Calculated properties

Fe13Ge3 (Pm-3m), Mg substituting for Fe (site 2 of 4), 1 in 26 / r²SCAN / density of states within about 0.4 eV of the Fermi level: 0.709 states/eV per atom / spin polarisation near the Fermi level: -49.44 % / net spin moment of the cell: 63.44 μB / largest spin moment on one atom: 2.876 μB
Ta3B2 (P4/mbm), Cu substituting for Ta (12-fold site), 8.33% Cu / HSE06 / density of states within about 0.4 eV of the Fermi level: 0.236 states/eV per atom